{"formula": "diamond cubic Si", "sg": "Fd-3m", "case": "In on Si's site, charge 0, spin 1/2, about Cs symmetry, nucleus: Si with 4 Si at 2.35 to 2.36 Å, 3.72 Å from the atom with the most spin", "xc": "PBEsol on HSE06 geometries", "remark": "the cell is far too small for this state; the isotropic part lacks core polarization", "isotropic ²⁹Si hyperfine coupling a [MHz]": -4.25, "axial ²⁹Si hyperfine coupling b (A∥ = a + 2b) [MHz]": -2.89}
{"formula": "β-Si₃N₄", "case": "Tiᵢ, charge +2, spin 1, about S6 symmetry, nucleus: Si with 4 N at 1.72 to 1.78 Å, 3.47 Å from the atom with the most spin, mean of 6 alike", "xc": "PBEsol on HSE06 geometries", "remark": "the isotropic part lacks core polarization", "isotropic ²⁹Si hyperfine coupling a [MHz]": -6.84, "axial ²⁹Si hyperfine coupling b (A∥ = a + 2b) [MHz]": -0.48}